DFT results

* bare Cu(111), reaction HfCp(NMe2)3 → C11H22HfN3* + H* (by C-H scission; HfCp(NMe2)3 = (cyclopentadienyl)tris(dimethylamido)hafnium) at a full inhibitor layer of thiophene (bound by thiophene → C4H3S* + ½ H2; 4.7 per nm²), less one molecule per cell,, 1.48 nm² cell, gas at 10 Pa: transition-state theory on rev-vdW-DF2//r²SCAN+rVV10 (remark: not checked against measurements; a product has no bond to the surface, and might desorb; with estimated vibrations) decadic logarithm of the reverse reaction rate constant, k in s⁻¹, at 250 °C 11.1
* bare TiN(100) surface, reaction [C6H13S]* + Mo(CO)6 → [C6H13S]Mo(CO)5* + CO at a full inhibitor layer of hexanethiol (bound by HexSH → C6H13S* + ½ H2; 5.6 per nm²), less one molecule per cell,, in-plane cell area 1.78 nm², pressure of the gas 10 Pa: transition-state theory on rev-vdW-DF2//r²SCAN+rVV10 (remark: not checked against measurements; a higher saddle may lie on the way; from a constrained structure, not a true saddle; other bonds change too; with estimated vibrations) decadic logarithm of the reverse reaction rate constant, k in s⁻¹, at 250 °C 9.6
* W(110) (clean surface), reaction MoOF4 → MoOF3* + F* at a full inhibitor layer of acetic acid (bound by AcOH → C2H3O2* + ½ H2; 7.4 per nm²), in-plane cell area 1.48 nm², pressure of the gas 10 Pa: transition-state theory on optB88-vdW//r²SCAN+rVV10 (remark: not checked against measurements; an unconfirmed saddle; each molecule is taken to wait as the bound ion; its electronic state is in doubt; the inhibitors move aside, over an unknown barrier; the top may be a constrained point on the way into the layer; with estimated vibrations) decadic logarithm of the reverse reaction rate constant, k in s⁻¹, at 400 °C 0.7